First-principles data

| crystal | system | theory | remark | result |
|---|---|---|---|---|
| uncovered (110) face of tungsten | surface W atom (bonded to H and 10 W, and to C and Si of the adsorbate; 0.1 Å above the adsorbate-free surface's top heavy atom) beside reacted SiMe2(NMe2)2 (split into C5H15N2Si (on W) and CH3 (on W)), coverage 0.88 per nm² | r2SCAN on r2SCAN+rVV10 geometries | other products may be lower | Bader charge of W (ground state) 0.11 e; Bader charge of W (with the core hole, counting its charge) -0.49 e |
| bcc Ta | tantalum-vacancy-assisted migration of tantalum-site aluminum, path: the lowest for long-range travel | r2SCAN meta-GGA | a rival form or path lies close; the same calculation in PBEsol missed its lab check | migration volume (positive if pressure raises the barrier) 0.3 Å³; slope of the migration barrier with tensile biaxial strain in the (110) plane (minimum over orientations) -40 meV/%; slope of the migration barrier with tensile biaxial strain in the (110) plane (maximum over orientations) 32 meV/%; slope of the migration barrier with tensile strain under uniaxial stress along [100] (minimum over orientations) -1 meV/%; slope of the migration barrier with tensile strain under uniaxial stress along [100] (maximum over orientations) -1 meV/% |